Computed values

formula	space group	system	functional	result
NbTaP$_{2}$	Pmm2	+1.5% biaxial strain in the (010) plane	r²SCAN+rVV10+SOC	density of states within about 0.2 eV of the Fermi energy 0.100 states/eV per atom; ΔE vs. the undeformed cell 7.530 meV atom⁻¹; avg. in-plane stress (+ = tension) 5.033 GPa
MoRuIrO6	P3m1	+0.5% biaxial strain in the (0001) plane	mBEEF	density of states within about 0.2 eV of the Fermi energy 0.243 states/eV per atom; spin polarisation in the vicinity of the Fermi level 7.21 %; highest spin moment of any atom 1.791 μB; ΔE vs. the undeformed cell 0.654 meV atom⁻¹; avg. in-plane stress (+ = tension) 2.680 GPa
YLa$_{3}$O	Pm-3m	at 0.5 GPa	LDA	density of states within about 0.2 eV of the Fermi energy 0.835 states/eV per atom
CuHfSi$_{2}$	P4/nmm	-	WC	density of states within about 0.2 eV of the Fermi energy 0.393 states/eV per atom
Co$_{3}$Si	Pm-3m	+1.5% biaxial strain in the (111) plane	MGGAC	density of states within about 0.2 eV of the Fermi energy 0.641 states/eV per atom; average Fermi velocity 2.945 10⁵ m/s; spin polarisation in the vicinity of the Fermi level -27.39 %; highest spin moment of any atom 1.402 μB
Al$_{3}$Rh$_{2}$Ir	P4/mmm	-	GGA-PBEsol	density of states within about 0.2 eV of the Fermi energy 0.282 states/eV per atom; isotropic shear modulus μ (Hill approximation) 113.2 GPa; E$_{VRH}$ 290.7 GPa; elastic stiffness c11 354.0 GPa; elastic stiffness c12 157.3 GPa; elastic stiffness c13 161.4 GPa
Al$_{3}$NiRu$_{2}$	P-3m1	+1.5% biaxial strain in the (0001) plane	GGA-PBEsol	density of states within about 0.2 eV of the Fermi energy 0.239 states/eV per atom; ΔE vs. the undeformed cell 7.410 meV atom⁻¹; avg. in-plane stress (+ = tension) 6.115 GPa
Hf$_{2}$PSe$_{2}$	R-3m	-	r²SCAN+D3(BJ)-ATM	density of states within about 0.2 eV of the Fermi energy 0.279 states/eV per atom